{"formula": "AlAs", "case": "Va_As-Be_Al complex, defect charge +2, point group C3v", "xc": "DFT (r2SCAN)", "⟨d(Be–As)⟩ (defect Be, 3 neighbors, 64-site cell, 1 k-point) [Å]": 2.214, "net integrated spin magnetization [Bohr magnetons]": 0}